CSi2 (C2/m) was studied in PBE, where its mean distance from the C site to its 4 nearest neighbours equals 1.853 Å.